We ran r²SCAN on KTcCl6 [R-3m] (strained +1.12% in shear between [1-100] and [11-20]) and found that its nearest-neighbor distance averaged over all atoms is 2.443 Å, its minimum distance from Cl to its nearest neighbors is 2.305 Å and its maximum distance from Cl to its first-shell neighbors is 2.305 Å.

We ran r²SCAN on Sr2IrAl2 [C2/m] (on the lattice of Sr2IrGa2) and found that its nearest-neighbor distance averaged over all atoms is 2.789 Å and its mean radius of the first coordination shell around the aluminum site is 2.547 Å.

When AuNiCo6In4 [P3m1] (at the lattice parameters of AuAgCo6In4) is calculated with r²SCAN, the nearest-neighbor distance averaged over all atoms is 2.573 Å and the average distance from the Ni site to its 14 nearest neighbors is 2.914 Å.

We ran r²SCAN on HfZr2Hg3 [I4/mmm] (at the lattice parameters of HfZr2Zn3) and found that its nearest-neighbor distance averaged over all atoms is 2.856 Å and its average distance from the Hg site to its 8 nearest neighbors is 2.865 Å.